Computed values

- α-cristobalite SiO2(101) with 4.9 single silanols per nm², band of the bend of OH bonded to Hf and Si (one mode per cell) at the reacting site after the step O-HfCl3* + HCOOH → O-HfCl2(O2CH)* + HCl (earlier: HfCl4 binds at O-H and loses Cl as HCl), 1.6 nm² cell: rev-vdW-DF2 (remark: not checked against measurements; the product may have lower forms) infrared intensity (per cell, field normal to the surface) 100 km/mol